Computed values

crystal & space group & case & functional & remark & result \\
\hline
Sc/Ta co-substituted rutile TiO₂ (1 Sc and 1 Ta per 8 f.u., each replacing one Ti) & - & energetically most favorable arrangement found, stress-free monoclinic cell (Cm), referred to ideal rutile axes with a ≤ b & LDA & not checked against measurements; functionals give different space groups; undoped rutile TiO2 comes out much too soft; includes local shifts around the defects & mean Ti polar displacement along the a axis 0.011 Å; average polar displacement of Ti along b 0.011 Å; average Ti polar off-centering along c 0.013 Å \\
isolated neutral He–B atom pair & - & lowest electronic state found, relative to the separated-atom limit & scalar-relativistic ωB97M-V & not checked against measurements & V(r = 1.2 Å) 2.179 eV; V(r = 1.3 Å) 1.696 eV; V(r = 1.4 Å) 1.323 eV; V(r = 1.5 Å) 1.027 eV; V(r = 1.6 Å) 0.788 eV; V(r = 1.8 Å) 0.447 eV \\
wurtzite AlN doped with 16.7% Sc on the cation sites & - & film orientation (0001), -1% biaxial strain, single quasi-random Al₄₀Sc₈N₄₈ supercell, mono-domain & r2SCAN+rVV10 & not checked against measurements & effective piezoelectric coefficient d33,f of a clamped film along the film normal 5.48 pm/V \\
second transition state in the aqueous oxidation of the Si-Ge bond of SiH2(OH)-GeH3 (a cluster model of SiGe) by H2O2 & - & 3 further explicit waters, etchant at 1 mol/L, multistep oxidation; at this point: 2 H transfers & ωB97M-V/SMD//B3LYP-D4 & - & bond order (Wiberg) of the Si–Ge linkage to the departing fragment 0.87; IAO charge on the central Si atom 0.92 e; net atomic charge of the leaving Ge from IAO population analysis 0.11 e \\
one Li atom on free-standing monolayer 1H-MoSe2 with one Se vacancy in the upper face & - & where it lands from above, in a periodic sheet of 80 atoms & r2SCAN+rVV10 & - & E_HOMO vs. vacuum level on the side with the atom -4.82 eV; bottom empty electronic level, measured from the vacuum level on the side where the atom sits -4.20 eV \\
Hf(NMe2)4* on bare Ta(110) & - & molecularly adsorbed at 0.81 per nm² & vdW-DF2 & - & shortest adsorbate–surface N–Ta distance 2.33 Å \\
amorphous Ta₂N with one added Mg atom & - & relaxation started from the biggest holes in the network, averaged over sites & r²SCAN & a learned potential made the glass & Mg Bader charge at the local minimum 1.59 e; V_Bader(Mg) at the energy minimum 5.0 Å^3; magnetic moment of Mg at rest 0.0 μB; relaxed NN distance around Mg 2.06 Å \\
TaB₂ & No. 191 & hydrogen interstitial, 1 bar H₂ atmosphere, in the absence of compound formation & PBEsol on rescaled r2SCAN geometries & not checked against measurements; the real crystal is probably full of vacancies, unlike this ideal one & log₁₀ c_eq (dissolved H atoms per host atom, T = 100 °C) -36.8; log₁₀ c_eq (dissolved H atoms per host atom, T = 400 °C) -22.0; log₁₀ c_eq (dissolved H atoms per host atom, T = 800 °C) -15.1 \\
clean Mo(110) surface & - & reaction [CH3O3S]* + MoCl5 → Cl* + [CH3O3S]MoCl4* at a full inhibitor layer of methanesulfonic acid (bound by MeSO3H → CH3SO3* + ½ H2; 5.9 per nm²), A = 1.54 nm² per cell & optB88-vdW//r2SCAN+rVV10 & not checked against measurements; from a constrained structure, not a true saddle; includes a rearrangement of the surface; the top may be a constrained point on the way into the layer & transition-state level, with the zero of energy at the separated reactants -0.08 eV \\
wurtzite CdS & No. 186 & carbon interstitial & HSE06 & a lower state may be missing; a further charge may be stable; this method missed its lab check & lowest stable defect charge state 0.00 e \\
4H-SiC & P63mc & P on Si's site next to a vacancy of C, 4H polytype, charge +2, spin 1/2, on the quasi-cubic site of C and the quasi-cubic site of Si, about C3v symmetry, nucleus: Si with 3 C at 1.85 to 1.86 Å, 3.25 Å from the atom with the most spin, mean of 3 alike & HSE06 & the isotropic part lacks core polarization & weakest principal silicon-29 hyperfine coupling -34.2 MHz; median-magnitude eigenvalue of A(²⁹Si) -35.7 MHz; silicon-29 hyperfine interaction along the principal axis of strongest coupling -56.9 MHz \\
CH₃CNCH₃ on the (111) surface of copper & - & - & optB88-vdW//rev-vdW-DF2 & the same calculation in rev-vdW-DF2 missed its lab check & formation energy E_f with respect to gaseous CH₄, NH₃ and H₂ 3.20 eV \\